C2 Li1 O6 Tl1 (space group R-3) was studied in DFT (r2SCAN), where its compression modulus equals 71 GPa.

Within DFT (PBE), LiNiGe2 (space group Cmcm) is found to have a mean atomic volume of 15.1 Å^3/atom.